Simulation summary

With PBEsol, we obtain for the band of the bend of SiH bonded to three Si (6 modes per cell) at the reacting site after the step Si-H* + SiCl4 → Si-SiCl3* + HCl on Si(100)-(2×1), with one H on each dimer atom (1.2 nm² cell) (remark: not checked against measurements; the product may have lower forms) a surface-normal component of the infrared intensity per cell of 0.6 km/mol.

With r²SCAN+rVV10, we obtain for a tetragonal P4mm BaTiO3(001) slab between two Ru-terminated RuAl(001) contacts held at the same potential (16 cation planes thick, ending in TiO2 below and BaO above, CsCl-type RuAl strained to fit the film, abrupt single-domain model, polarized toward the top interface, planes counted from the interface that the polarization points away from) (remark: not checked against measurements; the electrode is strained by up to 5.9%) an out-of-plane polar shift between the cation and anion sublattices at cation layer 1 of 0.04 angstrom, an out-of-plane polar shift between the cation and anion sublattices at cation layer 2 of 0.07 angstrom, an out-of-plane polar shift between the cation and anion sublattices at cation layer 3 of 0.09 angstrom, an out-of-plane polar shift between the cation and anion sublattices at cation layer 4 of 0.07 angstrom, an out-of-plane polar shift between the cation and anion sublattices at cation layer 5 of 0.09 angstrom and an out-of-plane polar shift between the cation and anion sublattices at cation layer 6 of 0.07 angstrom.

Calculations on the reaction SiHCl3(g) → SiHCl2* + Cl* (dissociative adsorption) at the two atoms of one dimer (bare Si and bare Si) on H-terminated Si(001)-(2×1) apart from the reaction site, with one Sn atom in the nearest equivalent top-layer site not bonded to the reaction site (surface supercell of 2.36 nm²) with rev-vdW-DF2//r²SCAN+rVV10 (remark: not checked against measurements) yield an energy of adsorption before reaction, with negative values for bound states of -0.38 eV and an energy of reaction, from isolated reactants to product of -2.28 eV.

Calculations on tris(dimethylamino)silane adsorbed on a full inhibitor layer of aniline (bound by aniline → C6H6N* + ½ H2; 1.9 per nm²) on bare Ru(0001) (1.57 nm² cell) with r²SCAN+rVV10 (remark: not checked against measurements) yield an energy change on adsorption of the intact molecule (negative if bound) of -0.98 eV.

Calculations on a Zn atom (bonded to 4 O; 3.79 Å from the defect) at an O vacancy (charge +2; the missing O was bonded to 4 Zn; nearest metals Zn at 2.0 Å, Zn at 2.4 Å, Zn at 2.4 Å, Zn at 2.5 Å and Zn at 3.2 Å) in amorphous In-Zn-O with In:Zn = 1:5 with LAK on r²SCAN geometries (remark: such values missed their lab check; a learned potential made the glass; includes a lasting rearrangement of the glass) yield a ⁶⁷Zn quadrupole coupling constant (C_Q) of 17.1 MHz.

Calculations on cyclo[CH2CH2CH2CH2CH] adsorbed on Al-terminated γ-TiAl(110) with r²SCAN+rVV10//rev-vdW-DF2 (remark: the same calculation in rev-vdW-DF2 missed its lab check; the slab's lower magnetic state isn't used) yield a formation energy relative to CH4(g) and H2(g) of 4.41 eV.

With r²SCAN + Landauer transport, we obtain for the sigma-3 [1-10] tilt boundary joining the (441) plane of one bcc Mo grain to the (225) plane of the other (remark: this method missed its lab check; may not be converged) a RA product of 0.888 fΩ m², an average electron reflection coefficient, incident from the (441) grain of 50.8 %, an average electron reflection coefficient, incident from the (225) grain of 52.2 % and an area-normalized Landauer conductance of 0.5795 ×10¹⁵ S/m².

With HSE06, we obtain for cation-deficient wurtzite ZnO with 6.25% of cation sites vacant to compensate La on 12.5% of cation sites (fully relaxed, single Zn39La6O48 SQS) (remark: not checked against measurements) a kt2 (electromechanical coupling) of 6.6 %.

With CCSD(T)//ωB97X-D3(BJ), we obtain for the gas-phase dissociative ionization e⁻ + TeHPh → TeH⁺ + Ph + 2 e⁻ (remark: not checked against measurements) a 0 K thermochemical limit for the reaction of 11.68 eV.

Calculations on Al/Mo co-substituted anatase TiO2 with 2 Al and 1 Mo on the Ti sublattice per 8 f.u. (space group Cm, lowest-energy configuration sampled, fully relaxed at zero pressure) with HSE06 on r²SCAN+rVV10 geometries (remark: not checked against measurements) yield a calculated E_gap of 3.42 eV.

Calculations on SiH3 adsorbed on bare Cu(111) (coverage 1.14 per nm², intact) with RPBE (remark: the same calculation in r2SCAN+rVV10 missed its lab check) yield an Ead (negative values indicate attraction to the surface) of -1.69 eV.

With HSE06, we obtain for F_O in amorphous Ga-Zn oxide (Ga:Zn = 2:1) (at an O site with original Ga–O bonds of 1.85 and 2.03 Å and Zn–O bonds of 2.12 and 2.15 Å, EF at the CBM, referenced to ½F2 and ½O2) (remark: a learned potential made the glass; not checked against measurements; one site in one model) an E_form, charge state +1 of -0.48 eV.

With rev-vdW-DF2, we obtain for AlH(N(CH3)2)/RhAl(110) (Al/Rh termination) (remark: this method missed its lab check) an E_form using solid Al and CH4, NH3 and H2 gases as references of -0.45 eV.

Calculations on H loss from cyclo[CCH(O)CH2CH2CCHCH2CH]* to the surface, giving cyclo[CCH(O)CH2CH2CCHCHCH]* + H*, on Rh(211) with rev-vdW-DF2 yield a C-H bond length in the transition state (breaking bond) of 1.21 angstrom, a ν_imag of the transition state (magnitude, slab frozen) of 311 cm⁻¹, a net charge on the adsorbate at the saddle point (Bader partitioning) of -0.85 e and a ZPE difference between transition state and initial state of -0.11 eV.

Calculations on CO2 adsorbed on the Si-terminated (112) surface of tetragonal MoSi2 with RPBE//rev-vdW-DF2 (remark: the same calculation in rev-vdW-DF2 missed its lab check) yield an adsorption energy, with more negative values meaning stronger binding of -0.12 eV and a ΔE_form with H2O, CH4 and H2 gases as the energy reference of 1.90 eV.

Calculations on one N atom filling a monovacancy 2.2 Å beneath the W(110) surface (N does not stay on-site when relaxed) with rev-vdW-DF2 yield a N height above the topmost atoms of the clean surface of -1.18 angstrom, a N off-centering distance of 1.45 angstrom, a d_min(N–W) of 2.06 angstrom, a q_Bader(N) of -1.39 e and a maximum atomic displacement d_max in the host of 0.39 angstrom.